r2SCAN+rVV10 run on SiH4 on the α-cristobalite SiO2(101) facet with 4.9 F atoms per nm², adsorbed as the whole molecule, 0.61 per square nanometre finished: surface distortion energy = 0.00 eV, E_def(adsorbate) = 0.00 eV, interaction energy between the deformed adsorbate and the deformed surface = -0.20 eV, non-local dispersion part of the adsorption energy = -0.12 eV, ΔE_ZPE on adsorption = 0.03 eV, top harmonic vibrational wavenumber of the adsorbate = 2250 cm⁻¹